Calculated properties

formula & space group & method & spin splitting ΔE$_{VB}$ [meV] & valence-band spin-splitting constant [eV Å] & spin splitting of the conduction band [meV] & spin-splitting strength α in the conduction band [eV Å] \\
\hline
triclinic N$_2$H$_8$TiP$_4$O$_{13}$ & P$\bar{1}$ & r2SCAN+SOC & 0.00 & 0.00 & 0.00 & 0.00 \\
Tl2ScInF6 & R-3 & r2SCAN+SOC & 0.00 & 0.00 & 0.00 & 0.00 \\
orthorhombic Tl$_2$AgCuS$_2$ (thallium silver copper sulfide) & Ibam & r2SCAN+SOC & 0.00 & 0.00 & 0.00 & 0.00 \\
orthorhombic Li$_2$AlH$_5$ (lithium aluminum hydride) & Cmcm & r2SCAN+SOC & 0.00 & 0.00 & 0.00 & 0.00 \\